Computed values

When Na₅HfNb₃O₁₂ in P3 is calculated with DFT (r2SCAN), the formation enthalpy is -2.7 eV atom⁻¹.